Calculated properties

Sr7Mg16HgO24 in Fmm2 by PBE0 -> total magnetic moment per atom 0.00 μB per atom
Mg4CdSe5 in P3m1 by r²SCAN+rVV10 -> total magnetic moment per atom 0.00 μB per atom
MgScGaO4 in R3m by r2SCAN -> total magnetic moment per atom 0.00 μB per atom
Nb3B3C in Cmcm by r2SCAN -> total magnetic moment per atom 0.00 μB per atom
CaInCrS4 in Imma by r2SCAN -> total magnetic moment per atom 0.00 μB per atom
Li4MgHg in P21/m by r2SCAN -> total magnetic moment per atom 0.00 μB per atom
β-CeZnPO by r2SCAN -> total magnetic moment per atom 0.00 μB per atom
Li2MgSiSe4 in Pmn21 by r²SCAN+rVV10 -> total magnetic moment per atom 0.00 μB per atom
RaPt5Si12 in C2/m by r2SCAN -> total magnetic moment per atom 0.00 μB per atom
1T-PtS2 in P-3m1 by r2SCAN -> total magnetic moment per atom 0.00 μB per atom
AgCu2PSe4 in P-42m by HSE06 -> total magnetic moment per atom 0.00 μB per atom
Zr2PtSi2 in C2/m by r2SCAN -> total magnetic moment per atom 0.00 μB per atom
Cd7Ga in P-6m2 by r2SCAN -> total magnetic moment per atom 0.00 μB per atom
cubic BaPbO3 in Pm-3m by r²SCAN+rVV10 -> total magnetic moment per atom 0.00 μB per atom
Ca24Ru5MoO36 in P-3 by r2SCAN (remark: the magnetic order is undecided) -> total magnetic moment per atom 0.00 μB per atom
Ag7CdCr8Hf8S32 in Fmm2 by r2SCAN (remark: the magnetic order is undecided) -> total magnetic moment per atom 0.44 μB per atom
Ga2TeSe4 in I4/m by HSEsol -> total magnetic moment per atom 0.00 μB per atom
Ag7Ga in P4/mmm by r2SCAN -> total magnetic moment per atom 0.00 μB per atom
CuIn5S8 thiospinel by r²SCAN+rVV10 -> total magnetic moment per atom 0.00 μB per atom
FeAlB in Cmcm by r2SCAN -> total magnetic moment per atom 0.49 μB per atom
La2C2Te in C2/c by r²SCAN+rVV10 -> total magnetic moment per atom 0.00 μB per atom
alpha-Hf by r²SCAN+rVV10 -> total magnetic moment per atom 0.00 μB per atom
SmMgPd in P-62m by r2SCAN (remark: 4f moments left out) -> total magnetic moment per atom 0.00 μB per atom
Zr3ON in R-3 by r2SCAN -> total magnetic moment per atom 0.00 μB per atom